Compound & System & Functional & Remark & Result \\
\hline
Mg at the Mo(110)/α-Al$_{2}$O$_{3}$(0001) coincidence interface with Al-terminated α-Al$_{2}$O$_{3}$ & Γ = 1/0.77 atoms/nm², 11:4 interface supercell, twisted by 7.1°, Al$_{2}$O$_{3}$ lattice strained 2.4% and -3.9% & r²SCAN & this method missed its lab check; an idealized interface, with no sites tried inside the Al2O3; the cell's two interfaces act on each other across the thin layer & Rice-Wang change in work of separation per solute atom, solute on the Mo fracture surface (negative if embrittling) 0.11 eV; change in work of separation per unit area (solute on the Mo fracture surface) 0.02 J/m² \\
gas-phase dissociative ionization e⁻ + HfBr(NMe2)2 → HfBr(NMe2) + NMe2⁺ + 2 e⁻ & - & ωB97M-V//ωB97X-D3(BJ) & not checked against measurements; the spin-orbit correction may lower a closed shell slightly too much; a ground state's spin is unsure; the ion is taken intact, though it has a lower isomer & minimum energy thermochemically required for the reaction at 0 K 12.64 eV \\
non-crystalline HfO$_{2}$ with 6.7 surface OH groups per square nanometer & reaction MoO2Cl2 → MoO2Cl* + Cl* at a full inhibitor layer of trimethoxy(propyl)silane (bound by Si(nPr)(OMe)3 + H* → SiC5H13O2* + CH4O; 2.5 per nm²), supercell area 1.19 nm², p$_{gas}$ = 10 Pa & transition-state theory on rev-vdW-DF2//r²SCAN+rVV10 & not checked against measurements; from a constrained structure, not a true saddle; in the adsorbed product the ligand only bridges to the surface; one patch of a glass that a learned potential made; the product can fall back, so it assumes a further step that takes 1 s; the top may be a constrained point on the way into the layer; with estimated vibrations & log10 of the net rate per site in s⁻¹ at 250 °C, for this reaction in the absence of competing ones -6.1; log10 of the net rate per site in s⁻¹ at 400 °C, for this reaction in the absence of competing ones -7.8; log10 of the net rate per site in s⁻¹ at 550 °C, for this reaction in the absence of competing ones -8.9 \\
the gas-phase reaction Ru(C2H5)Cp(CO) + SiF(OH)(OSiH3)2 → RuH(OSiF(OSiH3)2)(C2H5)Cp(CO) & second reactant: a molecular model of a silanol beside a fluoride; surface modeled: silica & transition-state theory with Eckart tunneling on PBE0-D3(BJ)//ωB97X-D3(BJ) & not checked against measurements & log10(k$_{∞}$/cm³ molecule⁻¹ s⁻¹) at 100 °C -26.0; log10(k$_{∞}$/cm³ molecule⁻¹ s⁻¹) at 200 °C -24.2; log10(k$_{∞}$/cm³ molecule⁻¹ s⁻¹) at 300 °C -23.0; log10(k$_{∞}$/cm³ molecule⁻¹ s⁻¹) at 400 °C -22.1 \\
gas-phase reaction ZnMe(OPh) → ZnMe + OPh & - & a collision-limit estimate on ωB97M-V//PBE0-D3(BJ) & not checked against measurements & maximum possible log10 k∞ at 200 °C, k∞ in s⁻¹ -16.1; maximum possible log10 k∞ at 300 °C, k∞ in s⁻¹ -10.1; maximum possible log10 k∞ at 400 °C, k∞ in s⁻¹ -5.9 \\
hydroxylated monoclinic ZrO$_{2}$(-111) facet bearing 4.5 bridging OH groups per square nanometer & reaction O-H* + Ru(EtCp)2 → O-Ru(EtCp)* + EtCpH (Ru(EtCp)2 = bis(ethylcyclopentadienyl)ruthenium) at a full inhibitor layer of 3-hexyne (bound by hexyne + H* → C6H11*; 3.0 per nm²), less one molecule per cell,, supercell area 1.33 nm², p$_{gas}$ = 10 Pa & transition-state theory on ωB97M-V//r²SCAN+rVV10 & not checked against measurements; the reference layer relaxed to a lower form; with estimated vibrations & log10 of the net rate per site in s⁻¹ at 150 °C, for this reaction in the absence of competing ones -23.4; log10 of the net rate per site in s⁻¹ at 250 °C, for this reaction in the absence of competing ones -18.0; log10 of the net rate per site in s⁻¹ at 350 °C, for this reaction in the absence of competing ones -14.3 \\
8-formula-unit BaTiO$_{3}$ perovskite supercell with 1 Zr substituted for Ti & sp. gr. R3m, zero applied stress, pseudo-cubic basis with c ≥ b ≥ a & PBEsol on r²SCAN+rVV10 geometries & not checked against measurements & mean Born dynamical charge of zirconium in the a direction 6.69 e; mean Born effective charge Z*$_{bb}$ of Zr 6.69 e; mean Born effective charge Z*$_{cc}$ of Zr 6.69 e; mean Born dynamical charge of oxygen in the a direction -2.96 e; mean Born effective charge Z*$_{bb}$ of O -2.96 e; mean Born effective charge Z*$_{cc}$ of O -2.96 e \\
Σ11 (113)[1-10] symmetric tilt grain boundary in diamond-cubic Si & - & HSE06 & not checked against measurements & interfacial energy of the grain boundary 0.425 J/m² \\
gas-phase reaction Ta(OMe)5 → TaH(OMe)4 + HCHO & - & r²SCAN-D4//PBE0-D3(BJ) & not checked against measurements & ΔrH(298 K) 223.4 kJ mol⁻¹ \\
neutral H atom interacting with a neutral S atom in vacuum & lowest-energy electronic solution found, interaction potential in units of the bare nucleus–nucleus Coulomb energy & scalar-relativistic r²SCAN & not checked against measurements & Coulomb screening function at an internuclear distance of 0.6 Å 0.0872; Coulomb screening function at an internuclear distance of 0.7 Å 0.0531; Coulomb screening function at an internuclear distance of 0.8 Å 0.0276; Coulomb screening function at an internuclear distance of 0.9 Å 0.00922; Coulomb screening function at an internuclear distance of 1 Å -0.00372; Coulomb screening function at an internuclear distance of 1.1 Å -0.0125 \\
a shorted capacitor of wurtzite AlN (0001) between N-ended NbN(111) electrodes & 8 cation planes thick, rock-salt NbN strained to fit the film, abrupt single-domain model, at the interface that the polarization points away from & r²SCAN+rVV10 & not checked against measurements; an electrode reconstructed & interface distance d from the film's terminal cations to the electrode's first atomic layer 2.34 Å; corrugation of the electrode plane nearest the film 0.00 Å; net Bader charge on the half of the electrode adjacent to the interface 1.91 e/nm²; average Bader charge of the film's outermost N atoms -2.06 e; maximum height of the film's N atoms above its outermost cation plane 0.52 Å \\
anatase TiO2 with 2 Al for Ti and 1 O vacancy in 12 formula units & lowest arrangement found, stress-free, space group C2/m, the ideal anatase cell's axes a ≤ b & r²SCAN+rVV10 & this method missed its lab check & polar soft-mode frequency ω$_{SM}$ along a 164 1/cm; soft-mode wavenumber along b 132 1/cm; frequency of the soft mode polarized along c 381 1/cm; relative weight of the soft mode in the phonon part of the permittivity (E ∥ a) 0.18; soft-mode fraction of the ionic dielectric constant along b 0.22; relative contribution of the soft mode to the lattice dielectric constant along c 0.55 \\
AlMe2(OiPr) adsorbed on bare NiAl(110) & molecular adsorption, coverage 1.08 nm⁻² & r²SCAN+rVV10 & - & net QTAIM charge of the adsorbate -0.20 e; adsorbate-induced work-function shift, Δφ -0.44 eV \\
surface reaction PH$_{3}$_ads → PH$_{2}$_ads + H_ads on NiSi(010) terminated by both Ni and Si atoms (axis convention b < a < c) & - & harmonic transition-state theory on rev-vdW-DF2 & this method missed its lab check on barriers & log10 of the forward rate coefficient in s⁻¹ at 200 °C 8.0; log10 of the forward rate coefficient in s⁻¹ at 300 °C 8.7; log10 of the forward rate coefficient in s⁻¹ at 400 °C 9.2; log10 of the reverse reaction rate per site in s⁻¹ at unit coverages and 300 °C 3.2; base-10 logarithm of the reactive sticking coefficient at 300 °C 0.0 \\
a-InGaZnO (In:Ga:Zn = 5:1:3) & O atom (bonded to 3 In and 1 Zn; 3.26 Å from the defect) at an O vacancy (charge +2; the missing O was bonded to 1 In, 1 Ga and 2 Zn; nearest metals Zn at 2.0 Å, Zn at 2.3 Å, In at 2.6 Å, Ga at 2.9 Å and Ga at 3.2 Å) & r²SCAN & not checked against measurements; a learned potential made the glass; includes a lasting rearrangement of the glass; without the cell's charged background, about 0.2 eV higher per unit of positive charge; with the core hole its sign may differ & initial-state oxygen 1s core-electron binding energy minus its mean value in the film without defects -0.11 eV; defect-induced initial-state shift in the O 1s binding energy of the same atom 0.10 eV \\
HfSiO$_{4}$ glass & reaction Hf-O + NH3 → Hf-NH2 + H-O of one molecule with one Hf-O bond, at one 2.11 Å bond picked as typical, with the attacked Hf bonded to 6 O, and the leaving O to 1 Si and 2 Hf at angles of 92° and 135° to the bond, in the product & r²SCAN+rVV10 & a learned potential made the glass; other bonds change too; the attacked bond doesn't fully break & Bader charge on Hf at the site of attack 2.66 e; partial charge (Bader) on the leaving O -1.43 e; QTAIM charge of the molecule's N atom -1.40 e; Bader charge of the transferred hydrogen 0.65 e \\